First-principles data

Calculations on a free-standing (110) film of 8 cation layers cut from cubic (fluorite, Fm-3m) CeO2 (with 2 HCl taken up on each face per 42 Å² cell) with r²SCAN+rVV10 (remark: not checked against measurements; sensitive to the arrangement of H) yield a cation layer 7–8 spacing (numbering from the higher-E_vac side) of 1.853 Å.